First-principles data

compound & symmetry & method & remark & formation energy per atom [eV per atom] \\
\hline
AlB$_{3}$N$_{2}$Sb$_{2}$ & Pmm2, no. 25 & GGA-PBEsol & doubtful: it includes the strain energy of another functional's geometry & 0.24 \\
Sn$_{2}$Si$_{2}$Ge$_{3}$C & Fmm2, no. 42 & GGA-PBE & - & 0.26 \\
Mn$_{2}$CaPAs & I4mm, no. 107 & DFT-LDA & doubtful: it includes the strain energy of another functional's geometry & -0.70 \\
half-Heusler SnNiTh & - & r2SCAN meta-GGA & - & -0.74 \\
MoPdSe$_{4}$ & P2/m, no. 10 & r2SCAN meta-GGA & doubtful: it includes the strain energy of another functional's geometry & -0.30 \\
Ni$_{2}$PtFe & Pmmm, no. 47 & MACE-MPA-0 (machine-learned potential) & - & -0.10 \\
HfSi$_{3}$C$_{4}$ & P3m1, no. 156 & r2SCAN+SOC & doubtful: it includes the strain energy of another functional's geometry & -0.21 \\
Fe2CoNi & P2/m & r2SCAN meta-GGA & doubtful: it includes the strain energy of another functional's geometry & 0.02 \\
MoNb & Pm-3m, no. 221 & MACE-MPA-0 (machine-learned potential) & - & -0.12 \\
Co$_{3}$Zr$_{2}$Li$_{5}$O$_{10}$ & P1, no. 1 & PBE+U & - & -2.42 \\
Be$_{2}$Li$_{2}$CS & P4mm, no. 99 & RPBE & doubtful: it includes the strain energy of another functional's geometry & -0.40 \\
IrCoAgAl & F-43m & PET-OMat-S (machine-learned potential) & - & 0.00 \\